DFT results

r2SCAN predicts that Ga<sub>2</sub>Al<sub>5</sub>Sb<sub>7</sub> [#160] (biaxially strained by -1% in the (0001) plane) has a lattice constant a of 4.321 Å, a lattice constant c of 75.12 Å, a density of 4.620 g/cm³, a mean distance to the nearest neighbour of 2.655 Å, a shortest distance from Ga to its first shell of neighbours of 2.649 Å and a longest distance from Ga to its first shell of neighbours of 2.658 Å.
rVV10 gives MnGeO<sub>4</sub> [#12] a net moment of 0.50 μB/atom.
WC predicts that FeRh<sub>2</sub>Al<sub>4</sub> [#139] has a density of states within about 0.2 eV of the Fermi level of 0.404 states/eV per atom.
HSE06 gives BaNiPb<sub>3</sub> [#107] (cell parameters taken from BaPdPb<sub>3</sub>) an elastic constant C33 of 61.11 GPa, an elastic constant C44 of 16.77 GPa, a Poisson's ratio (Hill average) of 0.268, a longitudinal speed of sound in a polycrystal of 2.612 km/s, a transverse speed of sound in a polycrystal of 1.471 km/s and an elastic Debye temperature of 156.8 K.